First-principles data

An Al dopant on a Zn site (site 2 of 2) in ordered Cd0.25Hg0.25Zn0.5S in #156 (1 in 8) was studied in r2SCAN, where its substitution energy E_sub equals 0.54 eV.

Within PBEsol, HfTaCN in #160 is found to have an electronic DOS in a window of about ±0.2 eV centered on the Fermi energy of 0.289 states/eV per atom and an average Fermi velocity of 7.847 10⁵ m/s.